First-principles data

Pd4Fe7PtCo4Ni4 (space group I4mm) was studied in r²SCAN (remark: doubtful: it includes the strain energy of another functional's geometry), where its mixing energy relative to PdFe2CoNi and PdPt2CoNi in the P4mm structure equals -29.10 meV atom⁻¹.